Calculated properties

We ran r2SCAN on the Ga-Ga pair (Ga_Si–Ga_Si) in 4H-carborundum (P6_3mc, hexagonal) (in its lowest form at each charge) (remark: the spin is unsure; not checked against measurements) and found that its transition level above valence band (0/-1) is 0.27 eV, its pressure coefficient of the transition level's height above the valence band (0/-1) is 2 meV/GPa and its pressure coefficient of the transition level's depth below the conduction band (0/-1) is 0 meV/GPa.

We ran DD-r²SCAN on an interstitial Pt atom in diamond cubic elemental silicon (Fd-3m, cubic) (net spin 1 μB at charge +1 and 0 μB at charge 0) and found that its transition level above valence band (+1/0) is 0.04 eV and its transition level below conduction band (+1/0) is 1.11 eV.

We ran HSE06 on Sb on the Hf site in hafnium orthosilicate (I4_1/amd, tetragonal) (net spin 1 μB at charge 0 and 0 μB at charge -1) (remark: one charge is never the lowest (negative U)) and found that its transition level above valence band (0/-1) is 3.15 eV and its transition level below conduction band (0/-1) is 4.09 eV.

We ran DD-RSH-CAM on As on the S site in stibnite antimony(III) sulfide (on the 4c site with 3 Sb neighbours at a mean 2.72 Å) (remark: an unsure finite-size correction; this method missed its lab check) and found that its transition level above valence band (+5/-1) is 0.67 eV and its transition level below conduction band (+5/-1) is 1.14 eV.

When interstitial Mo in GaAlSb2 (P-4m2) (an ordered alloy) is calculated with r²SCAN+rVV10 with HSE06 band edges (remark: a lower state may be missing; spin-orbit coupling matters here, and is left out; less sure for a partly filled d or f shell), the transition level above valence band (+1/0) is 0.48 eV and the transition level below conduction band (+1/0) is 0.61 eV.

When Mg on the In site in c-indium sesquioxide (on the In site with 6 O neighbours at a mean 2.19 Å, net spin 2 μB at charge +1 and 1 μB at charge 0) is calculated with r2SCAN (remark: the same atoms are lower as another defect; one charge would lose its carrier to a band; the host itself traps this carrier about as well; this method missed its lab check), the transition level above valence band (+1/0) is -0.06 eV and the transition level below conduction band (+1/0) is 1.72 eV.

When Mg on Zr's site next to N on O's site in monoclinic ZrO2 (P21/c) (in its lowest form at each charge) is calculated with DD-r²SCAN (remark: not checked against measurements), the transition level above valence band (+2/+1) is 2.51 eV, the pressure coefficient of the transition level's height above the valence band (+2/+1) is -8 meV/GPa and the pressure coefficient of the transition level's depth below the conduction band (+2/+1) is 10 meV/GPa.

We ran HISS on an O vacancy in rutile stannic oxide (P4_2/mnm, tetragonal) (net spin 1 μB at charge +1 and 0 μB at charge 0) (remark: this method missed its lab check) and found that its transition level above valence band (+1/0) is 3.26 eV and its transition level below conduction band (+1/0) is 0.79 eV.

When Nb on Be's site in wurtzite BeO (P63mc) is calculated with HSE06 (remark: less sure for a partly filled d or f shell; a charge may not be stable; the host's gap may be too narrow), the transition level above valence band (-1/-2) is 8.38 eV, the transition level below conduction band (-1/-2) is 1.18 eV, the transition level above valence band (-2/-3) is 8.43 eV and the transition level below conduction band (-2/-3) is 1.14 eV.

When Cu on the Zn site in MgZnSe2 (P-4m2, tetragonal) (an ordered alloy) is calculated with G0W0 from r²SCAN + r²SCAN+rVV10 relaxation energies (remark: less sure for a partly filled d or f shell; the host's gap may be too narrow; not converged with the cell's size; not checked against measurements), the transition level above valence band (0/-1) is 1.56 eV.

When Bi on the Ga site in cubic gallium(III) phosphide is calculated with r²SCAN with HSE06 band edges (remark: spin-orbit coupling matters here, and is left out), the transition level above valence band (+2/+1) is 0.38 eV, the transition level below conduction band (+2/+1) is 1.88 eV, the transition level above valence band (+1/0) is 1.02 eV and the transition level below conduction band (+1/0) is 1.24 eV.

We ran r²SCAN+rVV10 with spin–orbit coupling on CH2_Te defect in free-standing single-layer 2H-MoTe2 (remark: such values missed their lab check) and found that its transition level above valence band (0/-1) is 1.12 eV, its transition level below conduction band (0/-1) is -0.08 eV and its transition level relative to the vacuum level (0/-1) is -3.83 eV.

When the O-vacancy pair (O_As–V_As) in ZB gallium(III) arsenide (net spin 0 μB at charge +2 and 1 μB at charge +1, in a metastable form at charge +2) is calculated with HSE06 (remark: one charge is never the lowest (negative U)), the transition level above valence band (+2/+1) is 0.44 eV and the transition level below conduction band (+2/+1) is 0.91 eV.

When Mn on the Nb site in ferroelectric LN is calculated with HSE06 (remark: less sure for a partly filled d or f shell; the host's gap is unsure; this method missed its lab check), the transition level above valence band (-1/-2) is 2.79 eV, the transition level below conduction band (-1/-2) is 2.34 eV, the transition level above valence band (-2/-3) is 3.35 eV and the transition level below conduction band (-2/-3) is 1.78 eV.

We ran HSE06 + a hydrogenic model with r²SCAN's band mass on interstitial Ag in wurtzite CdSe (P63mc) (remark: a lower state may be missing; spin-orbit coupling matters here, and is left out; less sure for a partly filled d or f shell; this method missed its lab check) and found that its transition level above valence band (+1/0) is 1.57 eV and its transition level below conduction band (+1/0) is 0.02 eV.

We ran r²SCAN+rVV10 with HSE06 band edges on interstitial Pd in Mg3CdTe4 (P-43m) (an ordered alloy) (remark: a lower state may be missing; spin-orbit coupling matters here, and is left out; less sure for a partly filled d or f shell; the host's gap may be too narrow) and found that its transition level above valence band (+1/0) is 0.57 eV and its transition level below conduction band (+1/0) is 2.18 eV.

We ran DD-PBE0 on r²SCAN geometries on a single Ge impurity in organosilicate low-k glass (SiCOH) with one methyl group for each three Si (mean over cells' lowest sites) (remark: not checked against measurements; the glass is a bond-switching model) and found that its transition level above valence band (+2/+1) is 4.22 eV and its transition level above valence band (+1/0) is 4.41 eV.

We ran r2SCAN on Au on the Hf site in hafnium zirconate (Pc, monoclinic) (net spin 0 μB at charge +1 and 1 μB at charge 0) (remark: this method missed its lab check) and found that its transition level above valence band (+1/0) is 0.68 eV and its transition level below conduction band (+1/0) is 3.78 eV.

When the Ga-vacancy pair (Ga_Al–V_Al) in wurtzite aluminium nitride (P6_3mc, hexagonal) (net spin 2 μB at charge +1 and 3 μB at charge 0) is calculated with HISS (remark: may be a broken-symmetry spin state; this method missed its lab check), the transition level above valence band (+1/0) is 1.68 eV and the transition level below conduction band (+1/0) is 4.94 eV.

When Sb on Zn's site in wurtzite ZnO (P63mc) (net spin 1 μB at charge +2 and 0 μB at charge +1) is calculated with r2SCAN (remark: one charge is never the lowest (negative U); this method missed its lab check), the transition level above valence band (+2/+1) is 0.46 eV and the transition level below conduction band (+2/+1) is 0.80 eV.

We ran HSE06 on As on the O site in tungstic oxide (P2_1/c, monoclinic) (on the 4e site with 2 W neighbours at a mean 1.91 Å) (remark: a lower state may be missing; an unsure finite-size correction; the host's gap is unsure; not checked against measurements) and found that its transition level above valence band (+7/+5) is 1.62 eV and its transition level below conduction band (+7/+5) is 1.54 eV.

When an interstitial Pt atom in silicon carbodiimide nitride (Aea2, orthorhombic) is calculated with HSE06 (remark: a lower state may be missing; spin-orbit coupling matters here, and is left out; less sure for a partly filled d or f shell; a charge may not be stable; the carriers may be the host's own; the host's gap may be too narrow; this method missed its lab check), the transition level above valence band (-2/-4) is 5.64 eV and the transition level below conduction band (-2/-4) is 0.14 eV.

When Mo_i in a-C:H with 36 at.% H (mean over cells' lowest sites) is calculated with r2SCAN (remark: not checked against measurements; the glass is a bond-switching model; an electronic state is unsure; inside a band), the transition level above valence band (+1/0) is -0.22 eV.

When substitutional Ca on the W site in freestanding 2H-WS2 monolayer is calculated with r²SCAN+rVV10 with spin–orbit coupling (remark: depends on the cell's size; such values missed their lab check), the transition level above valence band (+1/0) is -0.23 eV, the transition level below conduction band (+1/0) is 1.94 eV and the transition level relative to the vacuum level (+1/0) is -5.96 eV.